DFT results

Compound & Space group & System & Method & RPBE reaction energy for formation from the competing phases [meV atom⁻¹] \\
\hline
CdInAsS & R3m & compare: mixture & RPBE against the same mixture relaxed again & 17 \\